Simulation summary

At the PBEsol ΔSCF on r²SCAN+rVV10 geometries level, a surface Cu atom (bonded to 9 Cu, and to C of the adsorbate; 0.2 Å above the adsorbate-free surface's top heavy atom; one of 2 alike) beside intact adsorbed tricarbonyl(1,3-cyclohexadiene)ruthenium on adsorbate-free Cu (111) facet (coverage 1.14 per nm²) (remark: its lab check passed, but had no case like this; partly dissociated, with a bond stretched by over 18%; at best metastable, as a reacted form is lower) shows a Cu 2p3/2 core-level binding energy (CLBE, Fermi-level reference, aligned to one measured peak) of 932.89 eV and a Cu 2p3/2 core-level shift with respect to the substrate line of 0.08 eV.
According to r²SCAN+rVV10 on rev-vdW-DF2 geometries, an ordered monolayer of the carboxylic acid C9H18O2 (R-COOH → RCOO* + H*, R = octyl, H* on a surface anion) on bare MgO(100) (remark: not checked against measurements; a small difference, which magnifies errors) has a differential reaction energy per molecule from 3.25 to 3.79 molecules/nm² (negative = favorable) of -2.3 eV and a differential reaction energy per molecule from 3.79 to 4.55 molecules/nm² (negative = favorable) of -2.6 eV.
At the DD-r²SCAN level, N on O's site next to a vacancy of O in monoclinic HfO2 (P21/c) (on the O site with 4 Hf neighbours at a mean 2.20 Å and the O site with 3 Hf neighbours at a mean 2.08 Å, net spin 1 μB at charge 0 and 0 μB at charge -1, in a metastable form at charge -1) (remark: such values missed their lab check) shows a vertical photoluminescence energy for electron capture at charge 0 of 0.57 eV and an E_opt (vertical), electron photoionization to the conduction band from charge -1 of 2.60 eV.
At the PBEsol ΔSCF on r²SCAN+rVV10 geometries level, a C atom (bonded to 3 C) of intact adsorbed Pt(MeCp)Me3 on bare GaN(10-10) (coverage 1.01 per nm²) (remark: its lab check passed, but had no case like this; partly dissociated, with a bond stretched by over 18%; at best metastable, as a reacted form is lower) shows a BE(C 1s) relative to E_vac of the surface prior to adsorption (single-line experimental calibration) of 289.50 eV.
According to rev-vdW-DF2, CH3CH2CH2CH2* on Si-terminated TiSi(210) (cell axes b < c < a) has a net Bader charge of the adsorbate of -0.65 e, an adsorbate-induced work function change, one adsorbate per 0.97 nm² of -0.65 eV and a top harmonic vibrational frequency of the adsorbed species of 3014 1/cm.
According to RPBE on r²SCAN geometries, zinc interstitial migration in Ta (P4_2/mnm) (remark: not checked against measurements; activation energies built on it missed their lab check) has a migration energy along [001] of 0.82 eV and an activation energy for migration in three dimensions of 0.95 eV.
According to transition-state theory on rev-vdW-DF2 on r²SCAN+rVV10 geometries, one Br atom on free-standing monolayer h-BN with an O-substituted single B vacancy (its 3 rim atoms replaced by O) (remark: not checked against measurements; bonds of the sheet break open; the atom probably desorbs more easily than it passes; rough, by a factor of ten or more; no tunnelling) has a log_10[k(25 °C)/s⁻¹] for crossing the sheet-penetration barrier from the site where it lands of -69.4 and a log_10[k(400 °C)/s⁻¹] for crossing the sheet-penetration barrier from the site where it lands of -24.6.
According to DFT-r2SCAN, indium on the aluminum site near the interface of a-Al2O3 on a-InGaZn4O7 (0.9 Å into the amorphous Al2O3 from interface 2, at a site bonded to 5 O, Fermi level at the VBM of amorphous InGaZn4O7, against tetragonal In and fcc Al) (remark: one site in one model; not checked against measurements) has a formation energy (q = 0) of 4.25 eV.
At the DFT-r2SCAN level, a v_O center in C-type Sc2O3 (net spin 1 μB at charge +1 and 0 μB at charge 0) shows a ΔQ (+1/0) of 1.40 amu^½ Å and a largest single-atom relaxation between charge states +1 and 0 of 0.10 Å.
At the DFT-r2SCAN level, a Zn atom (with a share of the trapped electrons; neighbours O at 1.95, 1.98 and 2.03 Å; nearest metal Zn at 2.45 Å; 2.58 Å from the defect) at interstitial H (charge -1; as a hydroxyl; nearest metals Zn at 2.3 Å, Ga at 2.4 Å, Ga at 2.5 Å, Zn at 2.6 Å and Ga at 3.3 Å) in gallium zinc oxide (amorphous, 2 Ga per 1 Zn) (remark: such values missed their lab check; a learned potential made the glass; it may ionize in a larger cell; metals trap two of the electrons) shows a zinc-67 quadrupolar coupling C_Q of 13.3 MHz and an EFG tensor asymmetry of 0.16.
At the optB88-vdW on rev-vdW-DF2 geometries level, an ordered monolayer of the phosphonic acid C11H23O3P (R-PO(OH)2 → RPO3H* + ½ H2, R = undec-10-enyl) on bare W(110) (4.72 molecules per nm², 1 per cell) (remark: not checked against measurements; noisy by about 0.05 eV) shows a work function of the unfunctionalized surface of 5.07 eV.
According to harmonic transition-state theory on r²SCAN+rVV10//rev-vdW-DF2, the SiF2N(CH3)2* → N(CH3)2* + SiF2* step on the Si-terminated ZrSi2(021) slab (bulk axes ordered c < a < b) (remark: the same calculation in rev-vdW-DF2 missed its lab check on barriers) has a 200 °C forward rate constant, log10(k/s⁻¹) of 3.7, a 300 °C forward rate constant, log10(k/s⁻¹) of 5.2, a 400 °C forward rate constant, log10(k/s⁻¹) of 6.3 and a log10 of the reverse reaction rate per site in s⁻¹ at unit coverages and 300 °C of 2.3.
According to ωB97X-D3(BJ), the prereaction complex for the ligand exchange TaH3I2(g) + BH3(g) → TaH4I(g) + BH2I(g) (singlet) has a ΔS with respect to the free reactants at 298 K and 1 bar of -157.7 J/(mol K), a length of the additional Ta-B bond between the two reactants of 2.18 Å, an order of the additional tantalum-boron bond between the two reacting species from Mayer analysis of 0.65, a length of the additional Ta-H bond between the two reactants of 2.01 Å, an order of the additional tantalum-hydrogen bond between the two reacting species from Mayer analysis of 0.29 and a length of the additional H-B bond between the two reactants of 1.27 Å.
At the LAK on r²SCAN geometries level, an O atom (bonded to 3 Ga; 3.26 Å from the defect) at an O vacancy (charge +2; the missing O was bonded to 1 In and 2 Ga; nearest metals In at 2.3 Å, Ga at 2.5 Å, Ga at 2.9 Å, Ga at 3.1 Å and Ga at 3.3 Å) in amorphous In-Ga oxide (In:Ga = 1:5) (remark: such values missed their lab check; a learned potential made the glass; includes a lasting rearrangement of the glass) shows a ¹⁷O quadrupole coupling constant (C_Q) of 6.38 MHz.
At the DFT-r2SCAN level, a Zn atom (bonded to 4 O; 3.93 Å from the defect) at an O vacancy (charge 0; the missing O was bonded to 3 Ga; nearest metals Ga at 1.5 Å, Ga at 1.6 Å, Ga at 2.1 Å, Ga at 3.6 Å and Ga at 3.7 Å) in gallium zinc oxide (amorphous, 5 Ga per 1 Zn) (remark: such values missed their lab check; a learned potential made the glass) shows a zinc-67 quadrupolar coupling C_Q of 43.4 MHz and an EFG tensor asymmetry of 0.71.
At the HSE06 at r²SCAN's lattice level, the Se_P-C_P associate in zinc blende InP (F-43m) (charge 0, Cs symmetry, local vibrational mode: the 2nd highest of 3) shows an ω_harm (64-site cell, 1 k-point) of 546 1/cm.
At the rev-vdW-DF2 level, an ordered monolayer of the aminosilane C15H33NSi (O-H* + R-SiMe2(NMe2) → O-SiMe2R* + HNMe2, R = undec-10-enyl) on hydroxylated (0001) surface of α-Al2O3 with a bridging OH coverage of 15.3 per nm² (2.04 molecules per nm², 2 per cell) shows a number of gauche dihedrals in the tail chains of 1 per cell, an average number of bonds formed with the substrate of 1 per molecule and a mean bond length between adsorbate Si and surface O of 1.67 Å.
According to ωB97M-V/SMD//B3LYP-D4, SiF3(SiH3) + HOCl → HCl + SiF3(OSiH3) (in water) (undissociated molecules at 1 mol/L in pure water, no explicit solvent) (remark: checked against only a few measurements) has a free-energy change ΔG from reactants to products at 25 °C of -449.0 kJ mol⁻¹ and an electronic energy of reaction of -456.8 kJ mol⁻¹.
According to DFT-PBEsol, the band of the wag of NH2 bonded to Hf and Si (the 3rd highest in wavenumber of 3 such; one mode per cell) at the reacting site after the step N-H* + HfCl4 → N-HfCl3* + HCl on β-Si3N4(0001) with surface densities of 6.0 nm⁻² for NH2 and 6.0 nm⁻² for NH (1.5 nm² cell) (remark: not checked against measurements; the product may have lower forms; less sure, as it couples to atoms that were held; rough, from few k-points) has a total in-plane IR intensity per cell (both components added) of 110 km/mol.
At the transition-state theory on RPBE level, a single Mo adatom on Al(111) with 0.25 ML In substituted into the top layer (remark: not checked against measurements; the adatom is metastable, as it's lower once it enters or rearranges the surface; functionals disagree on its spin; the added element's arrangement is assumed; the prefactor is assumed, and may be tenfold off) shows a hop frequency per pathway in the easiest direction at 25 °C of 0.79 s⁻¹, a hop frequency per pathway in the easiest direction at 100 °C of 390 s⁻¹, a hop frequency per pathway in the easiest direction at 250 °C of 490000 s⁻¹ and a hop frequency per pathway in the easiest direction at 400 °C of 2.7e+07 s⁻¹.
At the DFT-r2SCAN level, layered hexagonal (held flat) AlN with Sr on 12.5% of the cation sites and Hf on 12.5% of the cation sites (stress-free, one quasi-random Al36Sr6Hf6N48 cell) (remark: not checked against measurements) shows a ΔE relative to wurtzite of 214.4 meV per formula unit.
At the DFT-PBEsol level, Fe segregant at the Ti-terminated Mo(110)/TiN(111) coincidence interface (one solute atom per 0.98 nm², matched at 14:13 surface cells, rotated by 0.8°, TiN strained by 0.2% and -2.7%) (remark: the same calculation in r2SCAN missed its lab check; an idealized interface, with no sites tried inside the TiN) shows a Rice-Wang change in work of separation per solute atom, solute on the Mo fracture surface (negative if embrittling) of -0.18 eV.
According to PBEsol on r²SCAN geometries, a Pd_Mo center in Mo3Si (Pm-3n) (rich limits set by the pure elements or spontaneous vacancies, ignoring other compounds) (remark: not checked against measurements) has a heat of solution of bulk palladium at the Mo-rich limit of 1.41 eV and a heat of solution of bulk palladium at the Si-rich limit of 0.91 eV.
According to ωB97M-V/SMD//B3LYP-D4, the aqueous cleavage of the Si-C bond of Si(OH)F2-CH3 (a cluster model of a low-k organosilicate) by NH2O⁻ (3 further explicit waters, etchant at 1 mol/L, associative path) (remark: this method missed its lab check) has a ΔG‡ at 25 °C (maximum rise in G from the reactants or any prior on- or off-path minimum) of 124.0 kJ mol⁻¹, a log10 of the per-bond transition state theory rate in s⁻¹ at 25 °C in 1 M etchant of -8.9 and a log10 k_Eyring (second order, per bond, k in L mol⁻¹ s⁻¹, dilute limit, 25 °C) of -2.5.